We ran r2SCAN on In₅BiSe₄ (Immm, No. 71) and found that its heat of formation is -0.44 eV per atom.